Calculated properties

[r2SCAN+U] ZnW2O6 (Cc): average partial charge on zinc by Bader partitioning = 1.37 e, average partial charge on tungsten by Bader partitioning = 2.91 e, average partial charge on oxygen by Bader partitioning = -1.20 e
[r2SCAN] Rh2Ca3H12 (P-3m1): average partial charge on calcium by Bader partitioning = 1.56 e, average partial charge on rhodium by Bader partitioning = 0.00 e, average partial charge on hydrogen by Bader partitioning = -0.39 e
[r2SCAN+U] Sr2CuRhO5 (Cmc21): average partial charge on strontium by Bader partitioning = 1.60 e, average partial charge on copper by Bader partitioning = 1.07 e, average partial charge on rhodium by Bader partitioning = 1.48 e, average partial charge on oxygen by Bader partitioning = -1.15 e
[r2SCAN] Fe16SiC4 (C2/m): average partial charge on iron by Bader partitioning = 0.35 e, average partial charge on silicon by Bader partitioning = -0.37 e, average partial charge on carbon by Bader partitioning = -1.33 e
[r2SCAN] Ru3Zr2Y (P4/mmm): average partial charge on yttrium by Bader partitioning = 1.52 e, average partial charge on zirconium by Bader partitioning = 1.56 e, average partial charge on ruthenium by Bader partitioning = -1.55 e
[r2SCAN+rVV10] CdN2H6S (C2/c): average partial charge on cadmium by Bader partitioning = 1.03 e, average partial charge on nitrogen by Bader partitioning = -1.19 e, average partial charge on hydrogen by Bader partitioning = 0.41 e, average partial charge on sulfur by Bader partitioning = -1.11 e
[r2SCAN] Ga2Sc3Y (Immm): average partial charge on yttrium by Bader partitioning = 1.39 e, average partial charge on scandium by Bader partitioning = 1.19 e, average partial charge on gallium by Bader partitioning = -2.48 e
[r2SCAN] ScRuZn2 (I4/mmm): average partial charge on scandium by Bader partitioning = 1.51 e, average partial charge on ruthenium by Bader partitioning = -1.06 e, average partial charge on zinc by Bader partitioning = -0.23 e
[r2SCAN] antiferroelectric WMgPb2O6: average partial charge on lead by Bader partitioning = 1.43 e, average partial charge on magnesium by Bader partitioning = 1.77 e, average partial charge on tungsten by Bader partitioning = 3.10 e, average partial charge on oxygen by Bader partitioning = -1.29 e
[r2SCAN] V2SnBaO8 (C2/m): average partial charge on barium by Bader partitioning = 1.71 e, average partial charge on tin by Bader partitioning = 2.67 e, average partial charge on vanadium by Bader partitioning = 2.27 e, average partial charge on oxygen by Bader partitioning = -1.12 e
[r2SCAN+rVV10] C4H7InO5 (Cmcm): average partial charge on indium by Bader partitioning = 2.10 e, average partial charge on hydrogen by Bader partitioning = 0.14 e, average partial charge on carbon by Bader partitioning = 0.83 e, average partial charge on oxygen by Bader partitioning = -1.27 e
[r2SCAN+rVV10] AlGaHgTe2Se2 (C2): average partial charge on mercury by Bader partitioning = 0.28 e, average partial charge on gallium by Bader partitioning = 0.89 e, average partial charge on aluminum by Bader partitioning = 2.10 e, average partial charge on tellurium by Bader partitioning = -0.67 e, average partial charge on selenium by Bader partitioning = -0.97 e
[r2SCAN] NbVC (P3m1): average partial charge on niobium by Bader partitioning = 0.91 e, average partial charge on vanadium by Bader partitioning = 0.91 e, average partial charge on carbon by Bader partitioning = -1.82 e
[r2SCAN] SnTaLa (P4/nmm): average partial charge on lanthanum by Bader partitioning = 1.18 e, average partial charge on tantalum by Bader partitioning = 0.31 e, average partial charge on tin by Bader partitioning = -1.48 e
[r2SCAN+rVV10] Rb2Tl2Cl5 (Ima2): average partial charge on rubidium by Bader partitioning = 0.88 e, average partial charge on thallium by Bader partitioning = 0.87 e, average partial charge on chlorine by Bader partitioning = -0.70 e
[r2SCAN+rVV10] Bi2Sr2Ba2O (I4/mmm): average partial charge on barium by Bader partitioning = 1.30 e, average partial charge on strontium by Bader partitioning = 1.39 e, average partial charge on bismuth by Bader partitioning = -1.92 e, average partial charge on oxygen by Bader partitioning = -1.54 e
[r2SCAN] La2Ni4P3 (I-4m2): average partial charge on lanthanum by Bader partitioning = 1.54 e, average partial charge on nickel by Bader partitioning = -0.09 e, average partial charge on phosphorus by Bader partitioning = -0.90 e
[r2SCAN] Ga6Pd4La (P-6m2): average partial charge on lanthanum by Bader partitioning = 1.60 e, average partial charge on palladium by Bader partitioning = -0.87 e, average partial charge on gallium by Bader partitioning = 0.32 e
[r2SCAN] AlSc2 (I4/mmm): average partial charge on aluminum by Bader partitioning = -1.55 e
[r2SCAN] ScBaTlF6 (P312): average partial charge on thallium by Bader partitioning = 0.86 e, average partial charge on barium by Bader partitioning = 1.76 e, average partial charge on scandium by Bader partitioning = 2.24 e, average partial charge on fluorine by Bader partitioning = -0.81 e
[r2SCAN] Ga8Co4La (I4/mmm): average partial charge on lanthanum by Bader partitioning = 1.37 e, average partial charge on cobalt by Bader partitioning = -0.23 e, average partial charge on gallium by Bader partitioning = -0.05 e
[r2SCAN+U] Cu2NiGeO4 (Fmm2): average partial charge on copper by Bader partitioning = 0.74 e, average partial charge on nickel by Bader partitioning = 1.20 e, average partial charge on germanium by Bader partitioning = 2.39 e, average partial charge on oxygen by Bader partitioning = -1.27 e
[r2SCAN+U] PuNaCs2Cl6 (Fm-3m): average partial charge on cesium by Bader partitioning = 0.89 e, average partial charge on sodium by Bader partitioning = 0.88 e, average partial charge on plutonium by Bader partitioning = 2.04 e, average partial charge on chlorine by Bader partitioning = -0.79 e
[r2SCAN] Ti11Ba4O26 (P1): average partial charge on barium by Bader partitioning = 1.65 e, average partial charge on titanium by Bader partitioning = 2.30 e, average partial charge on oxygen by Bader partitioning = -1.23 e